one-shot HSE06 on r2SCAN+rVV10 orbitals and geometries run on freestanding (111)-oriented monoclinic Hf0.5Zr0.5O2 (P21/c) thin film with a thickness of 5 cation layers, hafnium and zirconium occupying alternate planes, 3 HCl added to each face of the 49 Å² cell (remark: this method missed its lab check; sensitive to the arrangement of H; the k-mesh can miss a band edge) finished: ionization energy from the bulk VBM at the surface with the higher vacuum level = 9.82 eV, ionization energy from the bulk VBM at the surface with the lower vacuum level = 8.97 eV
DFT (LDA) run on Be-doped m-Hf0.5Zr0.5O2 (P21/c), 9.38 cat% Be, with 4.69% compensating O vacancies, zero pressure, one Zr15Hf14Be3O61 SQS (remark: not checked against measurements) finished: theoretical band-gap energy (counting any defect levels) = 3.51 eV